Calculated properties

Task: estimate the PBEsol result for PtCo5WTi in Pmm2.
Answer: Debye temperature from elastic wave velocities 511.7 K

Q: What does PBEsol give for PdMoSi in Pnma?
A: The Debye temperature from elastic wave velocities is 412.5 K.

Q: What does PBEsol give for VSiC2 in R3m?
A: The Debye temperature from elastic wave velocities is 734.8 K.

Task: estimate the PBEsol result for MoNb2TaC4 in P1 (P1 order).
Answer: Debye temperature from elastic wave velocities 688.6 K

Task: estimate the MACE-MPA-0 (machine-learned potential) result for In3Sc5 in C2/m (remark: doubtful).
Answer: Debye temperature from elastic wave velocities 302.8 K

Task: estimate the PBEsol result for SnGa2ZnN4 in Pm.
Answer: Debye temperature from elastic wave velocities 516.1 K

Q: What does PBEsol give for Sc4GeAsTe2 in P2/m?
A: The Debye temperature from elastic wave velocities is 349.3 K.

Task: estimate the PBEsol result for Y2CuAl in P4/mmm.
Answer: Debye temperature from elastic wave velocities 327.0 K

Q: What does PBEsol give for AuPd4In in Cmmm?
A: The Debye temperature from elastic wave velocities is 266.3 K.

Q: What does PBEsol give for HfY2MgO6 in R-3?
A: The Debye temperature from elastic wave velocities is 474.0 K.

Q: What does PBEsol give for HgFr4P2 in R-3m?
A: The Debye temperature from elastic wave velocities is 96.19 K.

Q: What does PBEsol give for Ni2CuTi5 in Imm2 (on the lattice of Ni2CuAl5)?
A: The Debye temperature from elastic wave velocities is 326.8 K.

Task: estimate the r2SCAN result for Ir4SiGe in Pmn2_1 (on the lattice of Co4SiGe).
Answer: Debye temperature from elastic wave velocities 541.0 K

Task: estimate the PBEsol result for Ni2RhW in I4/mmm.
Answer: Debye temperature from elastic wave velocities 424.7 K

Task: estimate the LDA result for Li5PSe in P4/mmm.
Answer: Debye temperature from elastic wave velocities 531.5 K

Q: What does r2SCAN give for ZrTa2Ti3Sn3 in Amm2 (on the lattice of Hf2ZrTi3Sn3)?
A: The Debye temperature from elastic wave velocities is 228.7 K.

Task: estimate the PBEsol result for CoMn2Ge in F-43m (remark: doubtful).
Answer: Debye temperature from elastic wave velocities 472.9 K

Task: estimate the r2SCAN result for Ba3Zn2Ge2 in Immm.
Answer: Debye temperature from elastic wave velocities 193.9 K

Q: What does r2SCAN give for NiRu2Mo in P4/mmm?
A: The Debye temperature from elastic wave velocities is 516.4 K.

Q: What does PBEsol give for In3ScC3 in P6_3/mmc?
A: The Debye temperature from elastic wave velocities is 444.8 K.

Task: estimate the r2SCAN result for Bi2Ag2NaRb3 in Pm.
Answer: Debye temperature from elastic wave velocities 111.2 K

Q: What does PBEsol give for NiCr2B2 in Immm?
A: The Debye temperature from elastic wave velocities is 827.8 K.

Task: estimate the PET-OMat-S+D3(BJ) (machine-learned potential) result for ethenetetracarbonitrile in Pm-3m.
Answer: Debye temperature from elastic wave velocities 1736 K

Q: What does r2SCAN give for NiV11 in Immm?
A: The Debye temperature from elastic wave velocities is 382.3 K.

Q: What does SevenNet-0 (machine-learned potential) give for Sn2GeSi5 in Cmm2?
A: The Debye temperature from elastic wave velocities is 301.6 K.

Q: What does PET-OMAD-S (machine-learned potential) give for Ga3BPAs2Sb in P1?
A: The Debye temperature from elastic wave velocities is 360.7 K.

Task: estimate the PBEsol result for Co3NP in Cmcm.
Answer: Debye temperature from elastic wave velocities 581.2 K

Task: estimate the PBEsol result for AuV in P4/mmm.
Answer: Debye temperature from elastic wave velocities 319.4 K

Q: What does PET-OMat-S (machine-learned potential) give for ferric antimonate in C2?
A: The Debye temperature from elastic wave velocities is 226.4 K.

Task: estimate the SevenNet-0 (machine-learned potential) result for Ni3Al in I4/mmm.
Answer: Debye temperature from elastic wave velocities 407.3 K
In experiments on Ni3Al (Pm-3m), the Debye temperature is 462 K (from elastic constants, from measured elastic moduli).

Task: estimate the r2SCAN result for BaKSb in P-62m.
Answer: Debye temperature from elastic wave velocities 176.4 K

Task: estimate the r2SCAN result for K6H2ClF3 in Cm.
Answer: Debye temperature from elastic wave velocities 296.9 K